monoclinic B3 K1 O9 Zn4 [P2/c, No. 13] was studied in HSE06+D3, where its enthalpy of formation equals -2.1 eV atom⁻¹.
Within DFT (PBE), monticellite (CaMgSiO4) is found to have an enthalpy of formation of -3.0 eV atom⁻¹. In experiments on it, the formation enthalpy is -2263.1 kJ/mol (monticellite, 298 K).